{"formula": "LaScTiBiO6", "sg": "Pm", "xc": "LDA", "remark": "doubtful", "electronic density of states near the Fermi level (within about 0.4 eV) [states/eV per atom]": 0.046}
{"formula": "In4ICl3", "case": "sheet", "xc": "PBE", "remark": "doubtful", "EA [eV]": 2.77}